{"compound": "I* on Ir(111) with 2.9 pre-adsorbed PF3* per nm²", "system": "1.03 nm² cell", "method": "rev-vdW-DF2", "smallest bond length between I of the adsorbate and Ir of the surface [Å]": 2.70}